Computed values

compound; symmetry; method; result
SrGaGeH; P3m1, #156; DFT (r2SCAN); Γ-point frequency of the computational cell's topmost phonon branch 1206 cm-1
ScInF6; R-3; DFT (PBEsol); "Γ-point frequency of the computational cell's topmost phonon branch 619.0 cm-1; excess enthalpy over a mechanical mixture of R-3c InF3 and R-3c ScF3 1.471 meV per atom"
LuBiAl2O6; R3, #146; DFT (PBEsol); "Γ-point frequency of the computational cell's topmost phonon branch 714.4 cm-1; excess enthalpy over a mechanical mixture of R3c BiAlO3 and R3c LuAlO3 24.01 meV per atom"
Al3InN4; P-43m; PET-OMat-S (machine-learned potential); "Γ-point frequency of the computational cell's topmost phonon branch 675.3 cm-1; excess enthalpy over a mechanical mixture of F-43m AlN and F-43m InN 58.67 meV per atom"
NaH2OCl; Cmcm, #63; DFT (PBE); Γ-point frequency of the computational cell's topmost phonon branch 3417 cm-1
Pb2SeS; P4/mmm, #123; MACE-MPA-0 (machine-learned potential); Γ-point frequency of the computational cell's topmost phonon branch 94.21 cm-1
Si3Ge; P-4m2, #115; DFT (PBEsol); "Γ-point frequency of the computational cell's topmost phonon branch 486.9 cm-1; ΔH_mix from the Fd-3m end members Ge and Si 13.46 meV per atom"
Zn2CdHg3S3Te3; Cm, #8; DFT (PBEsol); "Γ-point frequency of the computational cell's topmost phonon branch 294.9 cm-1; excess enthalpy over a mechanical mixture of R3m CdHgSTe and R3m ZnHgSTe -0.633 meV per atom"